Calculated properties

Formula & Symmetry & System & Functional & Remark & Result \\
\hline
CO* → C* + O* on Al/Co-terminated CoAl(110) & - & - & harmonic transition-state theory on optB88-vdW//rev-vdW-DF2 & the same calculation in rev-vdW-DF2 missed its lab check on barriers & log10 of the reverse rate constant in s⁻¹ at 300 °C, per site at unit coverages -1.9 \\
Ag & Fm-3m & free-standing 1.19 nm thick (111) film, 5 atomic layers, with 6.9 N atoms/nm² adsorbed in an ordered layer on the top face, 300 K, current along [1-21] & RPBE on rescaled r²SCAN geometries & not checked against measurements; functionals differ widely on its moments & ballistic electrical conductance per unit transverse length 8.58 G₀/nm; ballistic conductance normalised to cross-sectional area 0.547 ×10¹⁵ S/m²; ratio of ballistic conductance per cross-sectional area to that of the bulk 0.660; relative conductivity σ/σ$_{bulk}$ (constant-τ approximation, same τ for both) 0.405; relative contribution of the majority spin channel to the total ballistic conductance 45 %; ballistic conductance relative to the clean film along the same crystal direction 0.655 \\
MgZnO$_{2}$, Pmc2₁ phase, with 12.5% of Zn replaced by Ce (2.6 × 10^21 cm^-3) & - & ordered-alloy model without spin-orbit coupling, periodic arrangement of neutral dopant atoms, undoped bulk r2SCAN cell dimensions & HSE06 on r²SCAN geometries & not checked against measurements & dopant scattering strength for electrons 1.88 eV from the band edge at scattering vector 0.96 Å⁻¹, as rms matrix element times cell volume 17 eV Å³ \\
wurtzite GaN & P6$_{3}$mc & Ga-site Si paired with Ga-site Mn, charge 0, spin 5/2, about Cs symmetry, nucleus: Ga with 4 N at 1.91 to 1.97 Å, 3.19 Å from the atom with the most spin, mean of 2 alike & hybrid DFT (HSE06) & the isotropic part lacks core polarization & Fermi contact term for ⁶⁹Ga 7.82 MHz; ⁶⁹Ga anisotropic hyperfine parameter b (A∥ = a + 2b) 0.63 MHz \\
GaAs & F-43m & As_Ga at the Ga core of the perfect 60° dislocation, Burgers vector 1/2⟨110⟩, line along ⟨110⟩, glide plane (111), core structure: glide set, with a 5/7 ring and a single period, one defect per 16.0 Å of line & DFT (r2SCAN) & - & nearest-neighbor distance of As at the dislocation core, charge state 0 2.41 angstrom; q_Löwdin(As) at the dislocation core, defect charge q = 0 0.07 e; distance r from the core center, most stable site, charge state 0 0.9 angstrom; excess Voronoi volume, in the undecorated dislocation core, of the lowest-energy site for defect charge 0 16.6 % \\
(100) face of TiN with no adsorbed species & - & one impact of a neutral 50 eV Ar atom, incident at 55° from the normal, on a line that passes 1.00 Å from N at the top and 0.68 Å from Ti 0.2 Å below the top, slab at 0 K, at the moment of the greatest force on the projectile & r²SCAN molecular dynamics & one trajectory, not a mean & force on the incident particle 36.2 eV/Å; projectile–Ti nearest-neighbor distance 1.64 angstrom; height of the topmost host atom minus that of the projectile -1.03 angstrom; projectile kinetic energy 23.01 eV \\
reactant complex of the gas-phase insertion MoCp2Cl2 + SiH2 → Mo(SiH2Cl)Cp2Cl & - & S = 0 & ωB97X-D3(BJ) & - & Mo–Cl separation for the bond that undergoes scission in the reaction 2.47 angstrom; molybdenum-chlorine bond order from Mayer analysis for the bond that the reaction breaks 0.73; Mo-Si bond distance (bond that forms during the reaction) 3.76 angstrom; Mayer bond order of the Mo–Si bond formed in the reaction 0.06; Si-Cl bond distance (bond that forms during the reaction) 2.33 angstrom; Mayer bond order of the Si–Cl bond formed in the reaction 0.62 \\
pristine Re(0001) & - & ordered monolayer of the phosphonic acid C6H7O3P (R-PO(OH)2 → RPO3H* + ½ H2, R = phenyl) & rev-vdW-DF2 & this kind of calculation missed its lab check & surface density that minimises the energy per adsorbed molecule (3.81, 4.36 and 5.08 compared) 5.08 molecules/nm² \\
the reaction SiF4* → SiF3* + F* on Co/Si-terminated CoSi2(110) & - & - & harmonic transition-state theory on r²SCAN+rVV10//rev-vdW-DF2 & the same calculation in rev-vdW-DF2 missed its lab check on barriers & log10 of the forward rate constant in s⁻¹ at 200 °C 2.9; log10 of the forward rate constant in s⁻¹ at 300 °C 4.4; log10 of the forward rate constant in s⁻¹ at 400 °C 5.5; log10 of the reverse rate constant in s⁻¹ at 300 °C, per site at unit coverages 0.5; log10 γ at 300 °C, γ = reaction probability per gas-surface collision -8.0 \\
the reaction BH2N(C(CH3)(NCH3))(CH3)* → Me-amd* + BH2* on Ru(10-11) & - & Me-amd: N,N'-dimethylacetamidinate & optB88-vdW//rev-vdW-DF2 & the same calculation in rev-vdW-DF2 missed its lab check; a lower, chelated state may have been missed & transition-state energy relative to the adsorbed reactant 1.16 eV \\
calcium-doped ZrO$_{2}$ in the polar Pca2_1 phase, Ca on 6.25% of cation sites with compensating V_O on 3.12% of O sites & - & (001) film, +2% biaxial strain, one Zr$_{30}$Ca$_{2}$O$_{62}$ SQS & HSE06 on r²SCAN+rVV10 geometries & not checked against measurements; the polar phase is strongly distorted & calculated electronic band gap (counting any defect levels) 5.27 eV \\
In-Zn-O in the amorphous phase (In:Zn at. ratio 1:2) & - & O atom (bonded to 3 In and 2 Zn at 2.02 to 2.42 Å), quenched structure 4, no defects & r²SCAN with semicore states & such values missed their lab check; a learned potential made the glass & ¹⁷O C_Q -2.44 MHz \\
the gas-phase protolysis HfH2F2 + H2 → HfH3F + HF & - & - & ωB97M-V//ωB97X-D3(BJ) & this method missed its lab check on transition metals' reaction enthalpies & reaction enthalpy ΔH$_{r}$ (298 K) 230.4 kJ/mol; ΔG$_{r}$ at 1 bar and 100 °C 224.2 kJ/mol; ΔG$_{r}$ at 1 bar and 200 °C 222.7 kJ/mol; ΔG$_{r}$ at 1 bar and 300 °C 221.3 kJ/mol; ΔG$_{r}$ at 1 bar and 400 °C 220.0 kJ/mol \\
pristine Cu(111) & - & O atom (bonded to O, and to 2 Cu of the surface) of intact adsorbed HO2, surface concentration Γ = 1.14 nm⁻² & r²SCAN on r²SCAN+rVV10 geometries & at best metastable, as a reacted form is lower & net Bader charge of the oxygen atom in the ground state -0.57 e; net Bader charge of the core-ionized oxygen atom, core-hole charge included -0.46 e; extra electrons in the adsorbate's Bader volumes with the core hole relative to the ground state (overestimate of charge transfer) 0.89 \\
pristine W(110) & - & C atom (bonded to H, 2 C and Mg; one of 2 alike) of intact adsorbed MgCp2, surface concentration Γ = 0.88 nm⁻² & r²SCAN ΔSCF on r²SCAN+rVV10 geometries & its lab check passed, but had no case like this; partly dissociated, with a bond stretched by over 18% & E$_{B}$(C 1s) (E$_{F}$ = 0, calibrated to one experimental line) 284.29 eV \\
Si(111), with one F on each top Si atom & - & C atom (bonded to H, N and C; one of 2 alike) of intact adsorbed pyridine, coverage 0.87 per nm² & r²SCAN+rVV10 & an idealized termination & bond distance R(C–H) 1.08 angstrom; bond distance R(C–N) 1.34 angstrom; internuclear distance of the carbon-carbon bond 1.38 angstrom; vertical distance above the highest heavy atom of the adsorbate-free surface 1.1 angstrom \\
TiSi$_{2}$ & Cmcm & suspended (110)-oriented film, 1.82 nm in thickness,, 32 atomic layers, symmetric Si termination, as-cut d$_{12}$ = 0.40 Å to the subsurface Si layer, T = 300 K, I ∥ [1-10] & DFT (r2SCAN) & not checked against measurements & ballistic-limit G/W (chemical potential shift Δμ = -0.2 eV) 3.56 G₀/nm; ballistic-limit G/W (chemical potential shift Δμ = -0.1 eV) 3.52 G₀/nm; ballistic-limit G/W (chemical potential shift Δμ = +0.1 eV) 5.40 G₀/nm; ballistic-limit G/W (chemical potential shift Δμ = +0.2 eV) 5.88 G₀/nm \\
alpha-TeO$_{2}$ & - & O-site Se & DFT (r2SCAN) & - & d$_{min}$(Se–O), q = +4 1.74 angstrom; off-center displacement of Se (charge state +4) 1.08 angstrom; d$_{min}$(Se–O), q = +2 1.84 angstrom; off-center displacement of Se (charge state +2) 0.78 angstrom; d$_{min}$(Se–Te), q = 0 2.46 angstrom; off-center displacement of Se (charge state 0) 0.46 angstrom \\
Zr(NEtMe)4 adsorbed on a free monolayer of h-BN & - & non-dissociative adsorption, θ = 0.74 nm⁻² & ωB97M-V//r²SCAN+rVV10 & not checked against measurements & energy of adsorption, negative when adsorption is favorable -0.97 eV \\
amorphous phase of In-Ga-Zn-O with 2:1:3 cation stoichiometry & - & metal atom (of those within 4 Å) whose 1s level changes most at interstitial H (charge +1) & LAK ΔSCF on r²SCAN geometries & not checked against measurements; a learned potential made the glass; some sites include a lasting rearrangement of the glass & Ga 2p binding energy shift scatter (1σ, 4 sites where the selected atom is Ga) 0.23 eV; In 3d binding energy shift scatter (1σ, 12 sites where the selected atom is In) 0.34 eV \\
aqueous [Co(C3H2O4)2(H2O)2]⁻ & - & octahedral, singlet, ligand bound by 4 carboxyl O; ligand, in any protonation state: malonate & ωB97M-V/SMD//B3LYP-D4 with 12 explicit outer waters & - & total outer-water charge (IAO) -0.19 e \\
the aqueous cleavage of the Si-F bond of Si(OH)3-F by water & - & 4 further explicit waters, in pure water, associative path & ωB97M-V/SMD//B3LYP-D4 & this method missed its lab check; the change with temperature is unreliable & Gibbs free energy barrier at 80 °C (largest rise from the reactants or any preceding minimum) 85.4 kJ/mol; log10 of the Eyring rate constant per bond (s⁻¹) in pure water at 80 °C 0.2; Gibbs free energy barrier at 160 °C (largest rise from the reactants or any preceding minimum) 102.7 kJ/mol; log10 of the Eyring rate constant per bond (s⁻¹) in pure water at 160 °C 0.6 \\
amorphous In-Ga-Zn oxide (In:Ga:Zn = 5:1:6) & - & O vacancy (charge +2) & DFT (r2SCAN) & not checked against measurements; a learned potential made the glass; without the cell's charged background, about 0.2 eV higher per unit of positive charge; with the core hole its sign may differ; some sites aren't minima in HSE06; some sites include a lasting rearrangement of the glass & O 1s core-level shift ΔE$_{B}$ in the initial-state approximation, averaged over all O within 4 Å of the defect and referenced to those atoms without the defect (mean value for 28 sites) 0.17 eV; defect-induced change in the average initial-state 1s binding energy of the same oxygen atoms within 4 Å of the defect (minimum across 28 sites) -0.19 eV; initial-state O 1s core-level shift (CLS) in binding energy, averaged over O within a 4 Å radius of the defect versus the same atoms in the pristine host, highest among 28 defect sites 0.40 eV \\
monoclinic ZrO$_{2}$ & - & Zr-site Nb paired with Zr-site Mg, charge -1, atom: O with 1 Nb at 1.85 Å, 1 Mg at 2.11 Å and 1 Zr at 2.22 Å, 1.9 Å from the defect & PBEsol ΔSCF on r²SCAN geometries & such values missed their lab check & ΔE$_{B}$(O 1s) relative to the same site in the perfect lattice 0.15 eV; O 1s BE shift referenced to the mean over O sites in the pristine host -0.08 eV \\